First-principles data

When cubic RhW$_3$ in Fm-3m is calculated with PBEsol, the electronic DOS in a window of about ±0.2 eV centered on the Fermi energy is 1.473 states/eV per atom, the ⟨v$_F$⟩ is 2.779 10⁵ m/s, the polycrystalline shear modulus in the Voigt-Reuss-Hill approximation is 47.72 GPa, the Young's modulus (Voigt–Reuss–Hill average) is 136.1 GPa, the elastic stiffness coefficient c$_{11}$ is 312.9 GPa and the elastic stiffness coefficient c$_{12}$ is 302.9 GPa.